Simulation summary

r²SCAN run on GaHf3N(130) surface [Cmcm] finished: work function = 4.0 eV
the Wannier-Mott model (on r2SCAN's masses and permittivity) run on HfZrN2IBr [P21/m] (remark: by the Wannier-Mott model) finished: theoretical exciton binding energy included in the optical gap = 0.17 eV